Simulation summary

Crystal, Space group, Case, Theory, Result
tetragonal HeSr₃Al₂O₆, I4/mmm, -, r²SCAN, ρ 4.81 g/cm³; signed distance to the hull of all other phases (positive above) 98 meV per atom; cohesive energy of the solid 5.31 eV atom⁻¹
orthorhombic Sr₃Ni₂Ga₉, Immm, "(031)-oriented surface, ISPIN = 1", r2SCAN+rVV10, E_surf 0.95 J/m²
Ba8PtTi7O24, P3m1, no spin, r²SCAN, ρ 6.26 g/cm³; cohesive energy of the solid 6.28 eV atom⁻¹
rhombohedral CdAlAsTe, R3m, -, r2SCAN+rVV10, net spin moment 0.00 μB per atom
L13 Pt₃Cu, -, -, r²SCAN, atomic volume 14.5 A^3/atom
hexagonal Ta₂SiC, P6₃/mmc, "partner: Cu(111), face: (0 0 1)", r²SCAN, work of adhesion W_ad on Cu(111) (r2SCAN) 3.81 J/m²
tetragonal LaRu₂Si₂N, I4/mmm, -, r²SCAN, heat of formation -1.03 eV atom⁻¹
triclinic Fe₁₃O₁₅, P1̄, -, r2SCAN+U, ρ 5.43 g/cm³; signed distance to the hull of all other phases (positive above) 51 meV per atom